Computed values

Calculations on C22H28CoN2O10 (space group P-1) with HSE yield a theoretical electronic band gap of 3.18 eV.

With r²SCAN, we obtain for Ge1 Mg1 Rh2 (space group #123) a theoretical electronic band gap of 0.00 eV.

With HSE, we obtain for Bi1 Ce2 Rb3 Te6 (space group #12) a theoretical electronic band gap of 2.71 eV.

Calculations on La2 Se4 Sr1 (space group #63) with HSE yield a theoretical electronic band gap of 1.98 eV.

Calculations on F2 Fr1 Li1 (space group #15) with r²SCAN yield a theoretical electronic band gap of 6.54 eV.

Calculations on Cl8 Cu2 Hf1 Rb1 (space group #2) with r2SCAN+U+rVV10 yield a theoretical electronic band gap of 0.50 eV.

Calculations on Er3 K3 S8 Sn1 (space group #166) with r2SCAN+rVV10 (remark: 4f levels left out) yield a theoretical electronic band gap of 1.02 eV.

Calculations on Co1 La2 Mg4 Rh1 (space group #38) with r²SCAN yield a theoretical electronic band gap of 0.00 eV.